Calculated properties

the spin-polarised Bethe-Salpeter equation (on G0W0's levels from HSE06) gives Mg3NiO4 (Pm-3m) a lowest ligand-field (d→d) transition energy in the Bethe-Salpeter approach of 1.19 eV.
HSE06 predicts that Ga4Al2O9 (P-3c1, #165) has a calculated lowest direct bandgap of 5.73 eV, a ρ of 5.72 g/cm^3 and a decomposition energy (negative if stable) of 27 meV per atom.
r2SCAN+rVV10 predicts that sillenite-type Bi12TiO20 has a formation energy per atom of -1.5 eV per atom.
r2SCAN, harmonic gives SrLaGa3O7 (Cmm2, #35) a lowest Γ-point optical phonon frequency (r2SCAN, negative if imaginary) of 59 cm-1, a highest Γ-point phonon frequency without LO-TO splitting (r2SCAN) of 810 cm-1, a lowest phonon frequency at cell-doubling wave vectors from r2SCAN (negative values denote imaginary modes) of 41 cm-1, a frequency of the most unstable phonon mode from r2SCAN (negative, or 0 if all modes are stable) of 0 cm-1, a maximum phonon frequency (r2SCAN) of 822 cm-1 and a first moment of the normalized r2SCAN phonon density of states of 336 cm-1.